DFT results

- Cl/W(110) with 7.1 Cl per nm² added to the bare surface, one impact of a neutral 25 eV Ar atom, incident at 0° to the surface normal, trajectory 1.48 Å from Cl (height 1.9 Å above the top) and 0.57 Å from a top-level W, 0 K slab: r2SCAN+rVV10 on r2SCAN geometries (remark: not checked against measurements; one trajectory, not a mean) reaction energy for initial slab + free projectile → relaxed slab + outgoing species at rest 1.66 eV
- (101)-oriented α-cristobalite SiO₂ with surface fluorine at an areal density of 4.9 × 10¹⁴ cm⁻², one impact of a neutral 50 eV Ar atom, normal-incidence trajectory, lateral offset 0.67 Å from F (0.9 Å above top) and 1.21 Å from Si (0.6 Å below top), T = 0 K: r2SCAN+rVV10 on r2SCAN geometries (remark: not checked against measurements; one trajectory, not a mean) reaction energy for initial slab + free projectile → relaxed slab + outgoing species at rest 3.37 eV